Compound; Symmetry; Functional; Remark; Formation enthalpy [eV/atom]
CuCa2O3; Immm; r2SCAN+rVV10; -; -2.46
Ru2YGe2; I4/mmm; DFT-PBEsol; -; -0.67
BaSrI2Br2; Pmn21; optB88-vdW; doubtful: it includes the strain energy of another functional's geometry; -2.41
SnLa2BaO6; R3; r2SCAN+rVV10; -; -3.00
CdTlNaS2; C2/m; BEEF-vdW; -; -0.75
PbZnSb2; I-42d; DFT-r2SCAN; -; -0.03
Cd4KSb3; P4/mmm; DFT-PBEsol; -; -0.14
Ca4Cd4SiGe3; I4mm; r2SCAN+D3(BJ)-ATM; -; -0.50